isolated MgO(110) slab of 10 cation planes built from the B1 (Fm-3m) phase, 2 by 2 cell, each surface having taken up 3 H2O for every 50 Å²
functional: LDA on r2SCAN+rVV10 geometries
remark: not checked against measurements; sensitive to the arrangement of H
absolute vacuum-level difference between the two surfaces: 0.14 eV

gas-phase reaction SiMeCl3 + H2O → SiCl3(OH) + CH4
functional: PBE0-D3(BJ)
reaction enthalpy at 298 K: -82.1 kJ/mol
entropy change of the reaction at 298 K and 1 bar: 0 J/(mol K)

non-crystalline HfO2 with 6.7 surface OH groups per square nanometer, reaction C5H7O2* + H* → Hacac at a full inhibitor layer of acetylacetone (enol) (bound by Hacac + OH* → C5H7O2* + H2O; 3.3 per nm²), 1.19 nm² supercell
functional: optB88-vdW//r2SCAN+rVV10
remark: r2SCAN+rVV10 missed its lab check on layers' densities and losses; one patch of a glass that a learned potential made
reaction barrier: 1.41 eV
reaction energy ΔE, products in the adsorbed state: 0.94 eV
ΔE_rxn to the separated products: 2.61 eV
energy cost of desorbing the volatile by-product: 1.67 eV

amorphous InGaZnO4 of low density (5.53 g/cm³), O atom (bonded to 1 In, 2 Ga and 1 Zn; 3.68 Å from the defect) at interstitial H (charge -1; as a hydroxyl; nearest metals Ga at 2.4 Å, Ga at 2.5 Å, Zn at 2.5 Å, Zn at 2.7 Å and In at 2.9 Å)
functional: HSE06 on r2SCAN geometries
remark: such values missed their lab check; a learned potential made the glass; metals trap two of the electrons, and in HSE06 such forms are almost never as stable as charge +1; includes a lasting rearrangement of the glass
¹⁷O QCC (C_Q): 1.93 MHz

free-standing monolayer 1H-MoS2 with three empty S columns encircling one ring and one adsorbed Pt atom
functional: rev-vdW-DF2 on r2SCAN+rVV10 geometries
remark: the same calculation in r2SCAN+rVV10 missed its lab check
binding energy at the most stable site, relative to the free atom (positive = bound): 6.38 eV
energy at the top of the pass-through barrier, relative to the atom far from the sheet: -5.68 eV
energy change from an adatom on the pristine sheet to the most stable site: -3.30 eV
energy of the penetration transition state referenced to the adatom on the pristine sheet: -2.59 eV

the aqueous oxidation of the Si-Si bond of SiH(GeH3)(SiH3)-SiH3 (a cluster model of SiGe) by H2O2, 3 further explicit waters, etchant at 1 mol/L, multistep oxidation
functional: r2SCAN-D4/SMD//B3LYP-D4
remark: this method missed its lab check
Gibbs free energy barrier at 25 °C (largest rise from the reactants or any preceding minimum): 89.1 kJ/mol
decadic logarithm of the Eyring–Polanyi rate per bond in s⁻¹ at 25 °C with etchant at 1 mol dm⁻³: -2.8

YPdSi (Pmmn), crystal structure from r2SCAN, cell edges a, c, b in order of increasing length
functional: r2SCAN + Boltzmann transport with a constant mean free path
remark: this method missed its lab check; a component's sign depends on the scattering that is assumed; so anisotropic that a polycrystal's value can lie far from the mean
ordinary R_H at 295 K (H ∥ a, low-field limit, negative if electron-like): -0.864 ×10⁻¹⁰ m³/C
initial slope dρ_H/dB of the ordinary Hall resistivity for B ∥ b at 295 K (negative if electron-like): 9.20 ×10⁻¹⁰ m³/C
ordinary Hall coefficient R_0 in the low-field limit (T = 295 K, H ∥ c, negative for electrons): 3.85 ×10⁻¹⁰ m³/C
orientation-averaged normal Hall coefficient at 295 K (low field, negative for n-type conduction): 4.06 ×10⁻¹⁰ m³/C

freestanding Hf0.5Zr0.5O2 membrane with (101) faces and 6 cation layers, derived from the polar oIII polymorph (Pca2_1), polar direction c, Hf/Zr/Hf/Zr plane sequence, per 37 Å² cell the positive face gains 1 F⁻ and the negative face has as many O replaced with F
functional: HSE06 on r2SCAN+rVV10 geometries
remark: this method missed its lab check; the k-mesh can miss a band edge
ionization energy from the bulk VBM at the positive polar surface: 8.03 eV
ionisation energy from the bulk band edge (polarisation's negative face): 8.32 eV

Os on Mo(110) in pseudomorphic registry, 1 ML film
functional: r2SCAN+rVV10
WF: 4.79 eV
closest film–substrate contact to Mo, first film layer: 2.61 angstrom
first-layer Bader charge per atom: -0.40 e
magnitude of the Hirshfeld spin moment per top-layer atom: 0.00 μB
d-band center of the top layer relative to the Fermi level: -1.39 eV

5-layer stack of BN in Ab Ca Ab Ca Ac stacking, stacking sequence read from the bottom up, capital letters denote anions
functional: r2SCAN+rVV10
remark: not checked against measurements
calculated E_gap: 4.91 eV

(Mg, Ta)-codoped w-AlN with Mg on 16.7% and Ta on 8.33% of cation sites, (0001) epitaxial film, +2% biaxial strain, alloy modeled by one Al36Mg8Ta4N48 SQS
functional: r2SCAN+rVV10
remark: this method missed its lab check
high-frequency dielectric constant perpendicular to the c axis: 4.61
ion-clamped dielectric constant parallel to c: 4.86

gas-phase dissociative electron attachment e⁻ + Ir(iPr-amd)(CO)2 → Ir(CO)2⁻ + iPr-amd, iPr-amd: N,N'-diisopropylacetamidinato
functional: B2GP-PLYP-D3(BJ)//ωB97X-D3(BJ)
remark: not checked against measurements
thermochemical onset at 0 K: 2.52 eV

wurtzite-type AlN with scandium substituted on 16.7% of the cation sites, film orientation (0001), biaxial strain +3%, one Al40Sc8N48 SQS, switching path: uniform, via layered hexagonal
functional: r2SCAN+rVV10
remark: not checked against measurements
ferroelectric switching barrier: 134.7 meV per formula unit
energy difference between the reversed and initial states at fixed dopant positions: 0.6 meV per formula unit

amorphous oxide with a metal composition of In:Ga:Zn = 3:2:1, In atom (bonded to 6 O; to 5 O without the defect; 3.95 Å from the defect) at interstitial H (charge -1; as a hydroxyl; nearest metals Zn at 2.6 Å, Ga at 2.6 Å, In at 2.8 Å, Ga at 2.9 Å and Zn at 3.3 Å)
functional: DFT (r2SCAN)
remark: not checked against measurements; a learned potential made the glass; metals trap two of the electrons, and in HSE06 such forms are almost never as stable as charge +1; includes a lasting rearrangement of the glass; without the cell's charged background, about 0.2 eV higher per unit of positive charge; with the core hole its sign may differ
In 1s XPS binding energy shift (initial-state approximation) referenced to the mean of all In sites in the defect-free film: -0.08 eV
initial-state In 1s core-level binding energy shift relative to the same atom in the defect-free structure: -0.05 eV

TiO2 in the rutile structure, (100) film strained 25% of the way to the lattice of RuO2, space group Pnn2
functional: DFT (PBEsol)
remark: not checked against measurements
strain energy relative to the unstrained cell: 6.2 meV per formula unit
average biaxial stress (+ tensile, − compressive): 1.9 GPa
ε_in-plane imposed through the basal lattice constant (tensile strain positive): -0.69 %
in-plane strain ε_∥ applied via c (> 0 for tension): 1.31 %

Al on Hf's site in a stack of monoclinic HfO2(010) between TiN(001) electrodes with 3.7 more O per nm², 3.3 angstrom from the electrode's outer atomic plane at interface no. 1, inside monoclinic HfO2, bonding partners 6 O, 9.4×10¹³ per square centimetre
functional: DFT (r2SCAN)
remark: one site in one model
electron transfer to the electrode from the defect (QTAIM/Bader), number of electrons: -0.38
nearest-neighbor distance of the Al atom, to O: 1.8 angstrom
net Bader charge of the Al atom: 2.59 e

NiI adsorbed on Si-terminated NiSi2(111)
functional: rev-vdW-DF2
q_Bader(ads): -0.52 e
adsorbate-induced work function change, one adsorbate per 1.15 nm²: 0.12 eV
highest harmonic vibrational frequency of the adsorbate: 228 1/cm

alpha-Al2O3 (R-3c), tungsten dopant on an aluminum site, charge q = 0, 2S = 3, direction-averaged
functional: PBEsol (partly with r2SCAN force constants) + T-matrix and Boltzmann transport
remark: the same calculation in r2SCAN missed its lab check; leaves out scattering by the defect's spin or reorientation; may not be converged in the phonon mesh
lattice thermal conductivity κ_L (300 K, 1e17 defects/cm³): 36.4 W/(m K)
phonon heat conductivity for 1 × 10¹⁸ defects per cubic centimetre at 300 K: 36.1 W/(m K)
lattice thermal conductivity (LTC) with 1 × 10^19 defects/cm^3 at T = 300 K: 33.5 W/(m K)
κ_L at 300 K with 1 × 10²⁰ defects/cm³: 24.0 W/(m K)
phonon heat conductivity for 1 × 10²¹ defects per cubic centimeter at 300 K: 10.4 W/(m K)

zinc blende ZnO doped with 50% Ca on the cation sites, cell and ions relaxed to zero stress, single Zn24Ca24O48 SQS cell
functional: DFT (LDA)
remark: not checked against measurements
energy difference from the wurtzite phase, E − E_wurtzite: 74.3 meV per formula unit

gas-phase dissociative ionization e⁻ + Al(Me-amd) → Al⁺ + Me-amd + 2 e⁻, Me-amd: N,N'-dimethylacetamidinato
functional: ωB97M-V//ωB97X-D3(BJ)
remark: not checked against measurements
thermochemical onset at 0 K: 10.07 eV

baddeleyite (ZrO2), germanium–vacancy defect pair (Ge_{Zr}–Va_{O}), charge -2, on the O site with 3 Zr at 2.05 to 2.16 Å, atom: Zr with 6 O at 2.05 to 2.30 Å, 2.2 Å from the defect
functional: r2SCAN ΔSCF
remark: such values missed their lab check, which had only other elements
initial-state contribution to the Zr 3d core-level shift relative to the perfect crystal: -0.82 eV

free-standing 1T-SnSe2 monolayer with Zn at the Sn site
functional: r2SCAN+rVV10
remark: not checked against measurements
formation energy when neutral (from hcp Zn and α-Sn): 1.23 eV

gas-phase electron-impact dissociative ionization e + Zn(SiCl3)Cl → Zn(SiCl3)⁺ + Cl + 2e
functional: r2SCAN-D4//ωB97X-D3(BJ)
remark: not checked against measurements
thermochemical onset at 0 K: 11.83 eV

polar orthorhombic (Pca21) HfO2 with uncompensated vacancies on 1.56% of the O sites, clamped to the polar phase's (001) plane at +2% biaxial strain, in its own lowest orientation, Hf32O63 cell
functional: r2SCAN+rVV10
remark: not checked against measurements
total energy relative to the ferroelectric orthorhombic (Pca2_1) film: -10.9 meV per formula unit